Crystal	Space group	Case	Theory	Remark	Result
FeCo2 (11-20) surface	P-6m2, #187	6.1 Å film	r²SCAN	doubtful: it includes the strain energy of another functional's geometry	surface energy 2.00 J/m²
MgZn2Se3	P3m1	B substituting for Zn (site 2 of 2), 1 in 8	r²SCAN	-	lattice constant a 4.050 Å; lattice constant c 9.816 Å; mean distance from the doped site to its 4 nearest neighbours 2.166 Å; change in volume per atom -2.667 %
ordered Zr0.75Ti0.25Se2	Pmm2, #25	2D form, 1 layer	PBE+D3(BJ)	-	formation energy -1.06 eV per atom
CsKH2F4	I422, #97	-	PBE+D3(BJ)	-	calculated smallest direct gap 6.601 eV